[r2SCAN+rVV10] monoclinic As2Te3, substitutional vanadium on the As site, Wyckoff position 4i, 6-fold coordinated by Te, average bond length 2.87 Å: nearest-neighbour V–Te distance, charge state 0 = 2.75 Å, off-center displacement of V (charge state 0) = 0.11 Å, nearest-neighbour V–Te distance, charge state -1 = 2.77 Å, off-center displacement of V (charge state -1) = 0.13 Å